compound	theory	remark	single-step enthalpy of the transition state relative to separated reactants at 298 K [kJ/mol]
gas-phase reaction SiEt4 + HF → SiEt3F + C2H6	r²SCAN-D4//PBE0-D3(BJ)	not checked against measurements; the barrier from the reactants' complex may be much higher	127.4